DFT results

r²SCAN+rVV10 predicts that an antiparallel bilayer of GaSe-type AlSe on SnS2 sliding from AbC AccA to AbC BaaB stacking (sites lettered from the bottom, anions in capitals, strained to a common lattice) (remark: not checked against measurements) has an activation energy for interlayer sliding from AbC AccA stacking of 16.32 meV per unit cell, a ΔE_slide/A out of AbC AccA stacking of 1.378 meV/Å², a sliding barrier per unit cell out of AbC BaaB stacking of 11.37 meV per unit cell and a peak shear stress between the layers when sliding away from AbC AccA stacking of 303 MPa.
rev-vdW-DF2 gives 2L BN (parallel stacking, Ab Bc → Ab Ca sliding) (out-of-plane pressure of 2 GPa, stacking labeled bottom to top, anions in uppercase) (remark: not checked against measurements; this method probably binds layers somewhat too strongly) a barrier to relative in-plane translation of the layers of 6.67 meV per unit cell and a lateral sliding barrier divided by the in-plane cell area of 1.224 meV/Å².